Calculated properties

We ran LDA on V2SnO6 (P-31m) (spins alternating (11-20) planes) (remark: doubtful: it includes the strain energy of another functional's geometry) and found that its energy relative to the ferromagnetically initialized configuration is -35.30 meV per V atom.